Simulation summary

We ran r²SCAN on Ag2NpO6Sc (P2_1/c) and found that its average Bader charge of Ag is 0.74 e, its average Bader charge of Sc is 2.14 e, its average Bader charge of Np is 2.91 e and its average Bader charge of O is -1.09 e.